Simulation summary

Ba4P2S (I-42d), (100) surface by r²SCAN (remark: may be polar) -> surface energy γ 0.70 J m-2
tetragonal Cd14SnTe16 (I-42m, no. 121), (111) face by r2SCAN+rVV10 (remark: may be polar) -> surface energy γ 0.39 J m-2
Cu3HfTa3O12 (R-3), (5-3-22) surface by r²SCAN -> surface energy γ 1.31 J m-2
monoclinic Bi23MoAs8Te24 (Cm, no. 8), (010) face by r2SCAN+rVV10 -> surface energy γ 0.49 J m-2
anti-rutile dititanium nitride, (111) face by r²SCAN -> surface energy γ 2.49 J m-2
La4LuON4 (C2/m), (100) surface by r2SCAN+rVV10 -> surface energy γ 1.16 J m-2
monoclinic Li6BiTaO8 (P2, no. 3), (10-1) face by r²SCAN -> surface energy γ 0.83 J m-2
orthorhombic BeZn2Si3As6 (Fdd2, no. 43), (010) face by r²SCAN -> surface energy γ 0.82 J m-2